Simulation summary

r²SCAN+rVV10 predicts that the reaction N-H* + HfCl4 → N-HfCl3* + HCl at a full inhibitor layer of acetic acid (bound by AcOH + NH2* → C2H3O2* + NH3; 4.3 per nm²) on amorphous Si3N4 with 4.3 NH2 and 4.3 NH per nm² (1.16 nm² cell) (remark: one patch of a glass that a learned potential made; the slab has a lower form) has a reacting Hf–N bond distance at the saddle point of 2.13 Å, a shorter reacting N-H distance at the transition state of 1.44 Å, a transition-state N-H distance of the reacting pairs, longer of the two of 5.73 Å, a reacting Hf–Cl bond distance at the saddle point of 3.83 Å and a reacting H–Cl bond distance at the saddle point of 1.46 Å.